First-principles data

Within rev-vdW-DF2, Mo(N(CH3)2)3 adsorbed on Mo(110) is found to have a net atoms-in-molecules (AIM) charge of the adsorbate of -0.38 e, a work function shift on adsorption at 1 adsorbate per 1.75 nm² of -0.92 eV and a maximum harmonic vibrational wavenumber of the adsorbate of 2994 cm⁻¹.

An inhibitor layer of butanoic acid (bound by nPrCOOH + OH* → C4H7O2* + H2O) on methyl-functionalized amorphous SiO<sub>2</sub> (model of SiOCH) with 2.8 Si-CH<sub>3</sub>/nm² and 1.4 OH/nm² (supercell area of 1.45 nm²) was studied in optB88-vdW//r2SCAN+rVV10 (remark: r2SCAN+rVV10 missed its lab check on layers' densities and losses; another form might fill its gaps; one patch of a glass that a learned potential made; the slab may have a lower form), where its incremental reaction energy per molecule from 0 to 0.7 molecules per nm² equals -0.27 eV and its incremental reaction energy per molecule from 0.7 to 1.4 molecules per nm² equals 0.69 eV.

interstitial H in a stack of amorphous Al2O3 between TiN(001) electrodes (1.1 Å from the electrode's outer plane at interface 1, 8.6×10¹³ per cm²) was studied in HSE06 (remark: one site in one model; only its sign was checked against measurements), where its change in the barrier to electrons at the gate electrode (positive when the effective work function goes up) equals -0.07 eV.

Within r2SCAN+rVV10, HCOOH on rutile TiO<sub>2</sub>(110) with a chlorinated surface of 2.6 terminal and 2.6 bridging Cl per nm² (associative (non-dissociative) adsorption at 0.87 nm⁻²) (remark: not checked against measurements; depends on the slab's thickness) is found to have an adsorption energy (negative if bound) of -1.50 eV.